Simulation summary

a-InGaZnO4 obtained at a quenching rate of 3 K ps⁻¹, O atom (bonded to 3 In and 1 Zn at 2.05 to 2.23 Å), defect-free quenched configuration #4; DFT (r2SCAN) (remark: such values missed their lab check; a learned potential made the glass); quadrupole coupling C_Q of ¹⁷O 2.20 MHz; field-gradient asymmetry η 0.43